{"compound": "hafnium nitride (HfN)", "space_group": "Fm-3m, #225", "system": "vacancy-mediated migration of Ge, occupying the N lattice site, associated with a missing N atom", "method": "optB86b-vdW on r²SCAN geometries", "remark": "not checked against measurements; activation energies built on it missed their lab check", "3D migration barrier [eV]": 3.62, "E_saddle,max (solute hops) − E_min (solute–vacancy pair) [eV]": 3.62}
{"compound": "initially bare hexagonal La2O3(0001), after adsorbing 11.6 HCl per nm²", "system": "removal of one surface atom as H2O(g), 1.20 nm² cell", "method": "RPBE//r²SCAN+rVV10", "remark": "not checked against measurements; a rebuilt layer, which a real surface needn't reach; an upper bound", "energy of removal at the most favourable site found, using surface ligands where any are needed [eV]": 0.59}
{"compound": "clean Mo(110)", "system": "surface Mo atom (bonded to 10 Mo, and to Hf of the adsorbate; 0.1 Å below the adsorbate-free surface's top heavy atom) beside intact adsorbed Hf(OEt)4, coverage 0.65 × 10¹⁴ cm⁻²", "method": "PBEsol ΔSCF on r²SCAN+rVV10 geometries", "remark": "its lab check passed, but had no case like this", "Mo 3d5/2 binding energy (referenced to the Fermi level, calibrated to one measured line) [eV]": 227.40, "Mo 3d5/2 CLS relative to the substrate component [eV]": -0.50}
{"compound": "Ru(0001)/a-SiO2/Ru(0001) MIM structure with 1.1 added oxygen atoms per nm²", "system": "O atom (bonded to 1 Si at 1.62 Å and 1 Ru at 1.98 Å with an angle of 117°; 3.2 Å from the defect's centre; 1.9 Å into the amorphous SiO2 from the electrode's outer plane) at Si on Ru's site (in the electrode's outer plane) in a stack", "method": "PBEsol ΔSCF on r²SCAN geometries", "remark": "atoms' shifts narrowly missed their lab check; one small model of the interface", "O 1s CLS vs. the same atom with the defect absent [eV]": -0.99, "initial-state O 1s binding energy shift relative to the same atom in the defect-free structure [eV]": -1.07, "O 1s ΔBE, final-state part (with defect minus without, same atom) [eV]": 0.08}
{"compound": "initially clean Al(111) with 7.3 Cl atoms added per nm²", "system": "recoil ejection of Cl from the surface, single recoil event of 6.661 eV, outermost Cl knocked outward at 0° to the surface normal, 1 Cl-Al bond to the substrate, 0.83 nm² supercell at 0 K", "method": "r²SCAN molecular dynamics", "outward normal displacement of Cl at t = 9.02 fs [angstrom]": 0.52, "outward normal displacement of Cl at t = 19.54 fs [angstrom]": 1.06, "outward normal displacement of Cl at t = 32.09 fs [angstrom]": 1.59, "outward normal displacement of Cl at t = 44.57 fs [angstrom]": 2.03, "outward normal displacement of Cl at t = 62.09 fs [angstrom]": 2.56, "outward normal displacement of Cl at t = 78.56 fs [angstrom]": 3.01}
{"compound": "non-crystalline Si2N2O with functional groups at areal densities of 1.7 nm⁻² (NH2), 3.4 nm⁻² (OH) and 3.4 nm⁻² (NH)", "system": "etch step (*NH)2(*O)Si(OH) + H2O(g) → (*NH)2Si(OH)2 + *OH (H2O breaking the Si-O back bond), attack on the 1.66 Å bond of the Si with pre-reaction bonds to O (1.62, 1.66 Å) and N (1.70, 1.73 Å), in a cell of 1.18 nm²", "method": "r²SCAN+rVV10", "remark": "one patch of a glass that a learned potential made; one site of one small amorphous model; the surface is metastable, as it has a lower form", "partial atomic charge (Hirshfeld) of the reacting H in the transition structure [e]": 0.11}
{"compound": "one Ag atom adsorbed on the Cu(110) slab with an applied equibiaxial tensile strain of 3%", "method": "r²SCAN+rVV10", "remark": "not checked against measurements", "lowest hopping diffusion barrier [eV]": 0.257, "surface migration energy by the hopping mechanism, second easiest direction [eV]": 1.035, "surface exchange barrier [eV]": 0.495}
{"compound": "amorphous ternary oxide containing gallium and zinc in a mole ratio of 1 to 2", "system": "O atom (bonded to 1 Ga and 3 Zn; 3.99 Å from the defect) (the lower in coupling of 2 such) at an O vacancy (charge +2; the missing O was bonded to 2 Ga and 1 Zn; nearest metals Zn at 2.8 Å, Ga at 2.9 Å, Ga at 3.0 Å, Zn at 3.0 Å and Ga at 3.3 Å)", "method": "DFT-r2SCAN", "remark": "such values missed their lab check; a learned potential made the glass; includes a lasting rearrangement of the glass", "¹⁷O C_Q [MHz]": 2.18, "η (EFG)": 0.75}
{"compound": "isolated AlN(0001) slab of 7 cation planes built from the P6_3mc wurtzite phase", "system": "2×2 cell of 33 Å², terminated by 3 OH⁻ (positive face) and 3 H⁺ (negative face), with 1 Al replaced by In in the surface cation layer at the positive face", "method": "r²SCAN on r²SCAN+rVV10 geometries", "remark": "not checked against measurements", "solution energy (taking up wurtzite InN and giving off wurtzite AlN) [eV per In]": -0.470}
{"compound": "α-cristobalite SiO2(101) slab with single (Q3) silanols at a coverage of 4.9 nm⁻²", "system": "C atom (in C4H10GaO3; bonded to 2 H, O and C) of the adsorbed product of the step O-GaEt2* + O3 → O-GaEt(CH2CH2-OOOH)* (earlier: GaEt3 binds at O-H and loses Et as C2H6), coverage 0.61 × 10¹⁴ cm⁻²", "method": "r²SCAN on r²SCAN+rVV10 geometries", "remark": "the product may have lower forms", "Bader charge on C in the ground state [e]": 0.46, "atoms-in-molecules (AIM) charge on C with the core vacancy present and its charge counted [e]": -0.60, "Bader electron gain ΔN of the adsorbate in response to core ionization (overestimates the transferred charge)": 0.07}
{"compound": "diamond (carbon)", "system": "Os_C, charge -1, spin 1/2, about C3v symmetry, nucleus: C with 4 C at 1.54 to 1.56 Å, 3.08 Å from the atom with the most spin, mean of 3 alike", "method": "r²SCAN on HSE06 geometries", "remark": "in a test radical the isotropic part was over 25% off the all-electron value", "isotropic ¹³C hyperfine coupling constant [MHz]": 14.1, "dipolar ¹³C hyperfine coupling constant T (A∥ = a_iso + 2T) [MHz]": 0.46}
{"compound": "rhodium aluminide (RhAl)", "space_group": "Pm-3m, #221", "system": "Al vacancy diffusion, self-diffusion, X-rich limits taken at the pure elements or where vacancies form spontaneously, without other compounds of the system", "method": "RPBE on r²SCAN geometries", "remark": "the same calculation in r2SCAN missed its lab check; diffusion in real samples may be far faster", "activation energy of diffusion with equilibrium vacancies, Rh-rich [eV]": 1.92, "activation energy of diffusion with equilibrium vacancies, Al-rich [eV]": 3.51}
{"compound": "reaction of adsorbed WO2Cl2 with adsorbed AlH2 to form adsorbed AlH2Cl and WO2Cl on W(110)", "method": "rev-vdW-DF2", "remark": "this method missed its lab check; a pose with a barely broken bond is lower; an earlier saddle may be higher", "activation barrier with respect to the separately adsorbed reactants [eV]": 0.11}
{"compound": "chlorine-doped α-Ga2O3 (R-3c), 4.17% O-site substitution, 2.6×10²¹ cm⁻³", "system": "periodic charge-neutral doping, pristine r2SCAN lattice constants, SOC not included", "method": "TASK on r²SCAN geometries", "remark": "not checked against measurements", "impurity potential seen by electrons 1.91 eV from E_C at a crystal momentum transfer of 0.86 Å⁻¹ (rms matrix element × V_cell) [eV Å³]": 5}
{"compound": "the reaction Al(Me-amd)(C2H5)* → Al(Me-amd)* + C2H5* on Al-terminated Ni2Al3(10-11)", "system": "Me-amd: N,N'-dimethylacetamidinate", "method": "optB88-vdW//rev-vdW-DF2", "remark": "the same calculation in rev-vdW-DF2 missed its lab check; the barrier may be far too high, as the top wasn't joined to the reactant; no saddle, as the path falls straight to the products", "proposed-path barrier height above the adsorbed initial state [eV]": 1.47}
{"compound": "amorphous ternary oxide containing indium and gallium in a mole ratio of 3 to 1", "system": "O atom (bonded to 4 In; 2.94 Å from the defect) at an O vacancy (charge 0; the missing O was bonded to 4 In; nearest metals In at 1.7 Å, In at 2.2 Å, In at 2.4 Å, In at 2.8 Å and In at 3.3 Å)", "method": "DFT-r2SCAN", "remark": "such values missed their lab check; a learned potential made the glass; it may ionize in a larger cell", "¹⁷O C_Q [MHz]": 2.19, "η (EFG)": 0.19}
{"compound": "purple plague (AuAl2)", "space_group": "Fm-3m, #225", "system": "unsupported nanowire of diameter 0.47 nm with its axis along [110], made, 4 atoms per unit cell, composition Al3Au, T = 300 K, transport along the wire axis", "method": "PBEsol + non-self-consistent spin-orbit coupling on rescaled r²SCAN geometries", "remark": "not checked against measurements; partly reconstructed from the ideal cut", "conductance in the ballistic limit [G₀]": 2.96, "Sharvin conductance per unit area [×10¹⁵ S/m²]": 1.35, "ballistic conductance per unit area normalised by its bulk value": 2.03, "CRTA conductivity divided by the bulk value at identical τ": 1.93}
{"compound": "TiN(100) with each replaced N exchanged for 2 O, 11.2 per nm², starting from the bare surface", "system": "recoil ejection of O from the surface, primary knock-on atom O, 0.08 Å deeper than the outermost atom, 2 O–Ti bonds to the slab, directed along the normal toward vacuum, 0.71 nm² cell, 0 K", "method": "r²SCAN molecular dynamics", "remark": "not checked against measurements", "threshold energy for recoil ejection [eV]": 11.0, "threshold recoil energy normalized to the frozen-atom removal energy": 1.20}
{"compound": "amorphous phase of InGaZnO4 (270 K/ps quench)", "system": "O atom (bonded to 3 In and 1 Ga; 3.69 Å from the defect) at an O vacancy with one H 4.0 Å away (charge +1; as H on metal; the missing O was bonded to 1 In and 2 Zn; the metals nearest to the vacant site are Zn at 1.8 Å, In at 2.2 Å, Zn at 2.3 Å, In at 2.8 Å and Ga at 3.1 Å)", "method": "LAK on r²SCAN geometries", "remark": "such values missed their lab check; a learned potential made the glass; includes a lasting rearrangement of the glass", "¹⁷O C_Q [MHz]": 1.94}
{"compound": "amorphous In-Ga oxide (In:Ga = 1:5)", "system": "O atom (bonded to 2 In and 1 Ga; 2.88 Å from the defect) at an O vacancy with one H 2.8 Å away (charge -1; as H on metal; the missing O was bonded to 3 Ga; the metals nearest to the vacant site are Ga at 1.5 Å, Ga at 1.7 Å, Ga at 2.2 Å, Ga at 3.2 Å and Ga at 3.3 Å)", "method": "DFT-r2SCAN", "remark": "such values missed their lab check; a learned potential made the glass; metals trap two of the electrons, and in HSE06 such forms are almost never as stable as charge +1", "¹⁷O C_Q [MHz]": 6.21, "η (EFG)": 0.25}
{"compound": "monoclinic hafnium oxide", "system": "(Ba_Hf–V_O) defect complex, O site with 3 Hf ligands, mean bond length 2.08 Å, net spin moment 1 μB when the charge is +1 and 0 μB when it is 0", "method": "DD-r²SCAN + one-dimensional multiphonon theory with HSE06 coupling", "remark": "one charge is never the lowest (negative U); the host also self-traps holes; from an extrapolated curve; near or past the s-wave limit, so it only shows fast capture; such values missed their lab check badly, and real capture can be far faster", "direct non-radiative multiphonon capture cross-section for holes at room temperature, defect initially in charge state 0 [cm²]": 8.4e-14}
{"compound": "amorphous In-Zn oxide (In:Zn = 1:3)", "system": "O atom (bonded to 1 In and 3 Zn; 2.87 Å from the defect) at an O vacancy holding one H (charge +1; as H on metal; the missing O was bonded to 4 Zn; nearest metals Zn at 1.9 Å, Zn at 2.0 Å, Zn at 2.1 Å, Zn at 2.7 Å and Zn at 3.4 Å)", "method": "HSE06 on r²SCAN geometries", "remark": "such values missed their lab check; a learned potential made the glass; the sign means little, as η is near 1", "¹⁷O C_Q [MHz]": 2.45}
{"compound": "hydroxylated α-Al2O3(0001) surface (15.3 bridging OH nm⁻²)", "system": "reaction O-WCl4* + H2O → O-WCl3(OH)* + HCl (co-reactant's ligand exchange; following O-H* + WCl5 → O-WCl4* + HCl; the grafted W is bonded to one O of the surface), slab model with a 1.37 nm² lateral cell", "method": "transition-state theory on RPBE//r²SCAN+rVV10", "remark": "r2SCAN+rVV10 missed its lab check on barriers", "log10(rate/s⁻¹) per free site from the gas at 1 Torr, 100 °C": -4.4, "log10(rate/s⁻¹) per free site from the gas at 1 Torr, 200 °C": -3.1, "log10(rate/s⁻¹) per free site from the gas at 1 Torr, 300 °C": -2.2, "log10(rate/s⁻¹) per free site from the gas at 1 Torr, 400 °C": -1.6, "log10 of the rate coefficient in s⁻¹ for crossing the barrier out of the adsorbed state at 100 °C": 3.8, "log10 of the rate coefficient in s⁻¹ for crossing the barrier out of the adsorbed state at 200 °C": 5.6}
{"compound": "gaseous Rh(OAc)2", "system": "name: bis(acetato)rhodium", "method": "binary-encounter-Bethe (BEB) theory on G0W0 levels//ωB97X-D3(BJ)", "remark": "not checked against measurements", "total cross section for ionization by electron impact at 70 eV [Å²]": 21.7, "total cross section for ionization by electron impact at 100 eV [Å²]": 21.8, "total cross section for ionization by electron impact at 200 eV [Å²]": 18.3, "total cross section for ionization by electron impact at 500 eV [Å²]": 11.2, "total cross section for ionization by electron impact at 1000 eV [Å²]": 6.95}